Calculated properties

formula & symmetry & system & theory & vertical relaxation of surface tin (negative towards the centre of the slab) [Å] & vertical relaxation of surface nickel (negative towards the centre of the slab) [Å] & vertical relaxation of surface yttrium (negative towards the centre of the slab) [Å] \\
\hline
YNiSn(10$\bar{1}$0) surface & P$\bar{6}$2m, hexagonal & outermost layer a half layer of YNiSn, subsurface Sn & r2SCAN meta-GGA & 0.12 & -0.29 & -0.21 \\